Within harmonic transition-state theory on optB88-vdW//rev-vdW-DF2, the elementary step CH₃CH₂I* → CH₃CHI* + H* on Cl-covered Mo(110) with 8.9 preadsorbed Cl atoms per nm² (supercell area of 1.12 nm²) (remark: the same calculation in rev-vdW-DF2 missed its lab check on clean surfaces' barriers; the layer rearranges into a higher form than its reference, and a lower one may exist) is found to have a log10 of the forward rate constant in s⁻¹ (200 °C) of -8.3, a log10 of the forward rate constant in s⁻¹ (300 °C) of -4.8, a log10 of the forward rate constant in s⁻¹ (400 °C) of -2.3, a log10 of the backward rate constant in s⁻¹ (300 °C, per site at unit coverages) of 9.2 and a log10 of the reaction probability per collision from the gas (300 °C, if the layer doesn't block it) of -17.6.
the reaction SiF3CH3* → SiF2CH3* + F* on Si/Ti-terminated C54-TiSi2(131) (axes a < b < c) was studied in harmonic transition-state theory on r2SCAN+rVV10//rev-vdW-DF2 (remark: the same calculation in rev-vdW-DF2 missed its lab check on barriers; DFT didn't follow the whole path), where its log10 of the forward rate constant in s⁻¹ (200 °C) equals 9.1, its log10 of the forward rate constant in s⁻¹ (300 °C) equals 9.6, its log10 of the forward rate constant in s⁻¹ (400 °C) equals 10.0, its log10 of the backward rate constant in s⁻¹ (300 °C, per site at unit coverages) equals 1.1 and its log10 of the reaction probability per collision from the gas (300 °C) equals 0.0.